DFT results

Si(100)-(2×1), with one H on each dimer atom, reaction Si-H* + GaMe3 → Si-GaMe2* + CH4 (ligand exchange on a hydrogen-ended surface), 1.18 nm² cell; transition-state theory on ωB97M-V//r2SCAN+rVV10 (remark: not checked against measurements); log10(k/s⁻¹) from the adsorbed state at 300 °C 0.4; log10(k/s⁻¹) from the adsorbed state at 400 °C 2.2
amorphous SiO<sub>2</sub> surface bearing 4.1 OH groups per nm², reaction O-H* + O-AlCl2* → (O)2AlCl* + HCl (later ligand exchange; following O-H* + AlCl3 → O-AlCl2* + HCl; the grafted Al is bonded to one O and one OH of the surface), 1.45 nm² surface cell; transition-state theory on RPBE//r2SCAN+rVV10 (remark: r2SCAN+rVV10 missed its lab check on barriers; one patch of a glass that a learned potential made; the products lie above the transition state); log10 k (k in s⁻¹) at 100 °C -2.5; log10 k (k in s⁻¹) at 200 °C 0.8; log10 k (k in s⁻¹) at 300 °C 3.0; log10 k (k in s⁻¹) at 400 °C 4.6